Computed values

- LaCo2B2N (I4/mmm): r2SCAN meta-GGA quadrupole coupling size (Co) 45.6 MHz, highest NQR line (Co) 9.77 MHz, field gradient Vzz (B) -0.37 ×10²¹ V/m², field gradient's asymmetry (B) 0.00, quadrupole coupling size (B) 0.363 MHz, highest NQR line (B) 0.181 MHz
- orthorhombic NbO(AsO₄) (Pna2₁, orthorhombic): r2SCAN meta-GGA quadrupole coupling size (As) 13.7 MHz, highest NQR line (As) 7.50 MHz